Calculated properties

r2SCAN+rVV10 run on Zn and V co-doped wurtzite AlN (8.33% and 4.17% of cation sites, respectively), stress-free, one quasi-random Al42Zn4V2N48 cell, single domain (remark: this method missed its lab check) finished: piezoelectric charge constant d33 = 5.3 pm/V, piezoelectric charge constant d31 = -2.2 pm/V, piezoelectric charge constant d15 = -2.6 pm/V, film piezoelectric modulus d33,f under substrate clamping, along c = 3.93 pm/V